HSE predicts that F on O's site next to Mg on Hf's site in HfO2 (space group Pca21) (charge 0, spin 1/2, on the O site with 3 Hf at a mean 2.10 Å, about C1 symmetry, nucleus: Hf with 7 O at 2.02 to 2.27 Å, 2.27 Å from the atom with the most spin) (remark: this charge is never the stable one; the electron may be partly the host's own; the isotropic part lacks core polarization) has a ¹⁷⁷Hf isotropic hyperfine parameter a_iso of -14.6 MHz and a ¹⁷⁷Hf anisotropic hyperfine parameter b (A∥ = a + 2b) of -0.56 MHz.